## stannite CuZn2GaS4, +1.5% uniaxial strain along [001]
LDA results
calculated bandgap: 1.24 eV

## CaMgS2 [R-3m]
HSE06@PBE results
calculated bandgap: 3.90 eV